Formula & Space group & Method & Position of the reflectivity dip [nm] & Reflectance at the dip minimum [%] \\
\hline
AuGeTe & Pca2$_1$, no. 29 & r2SCAN meta-GGA & 480 & 53 \\
LaIrGe & P213 & r2SCAN meta-GGA & 410 & 44 \\